{"formula": "Ta2NbMoSe8", "sg": "Imm2, no. 44", "case": "neutral point defect V_Se (site 4 of 4), 24-atom supercell", "xc": "r2SCAN+rVV10", "electronic DOS in a window of about ±0.4 eV centered on the Fermi energy [states/eV per atom]": 0.443}
{"formula": "InB2P2As", "sg": "P3m1", "xc": "r2SCAN+SOC", "electronic DOS in a window of about ±0.4 eV centered on the Fermi energy [states/eV per atom]": 0.126}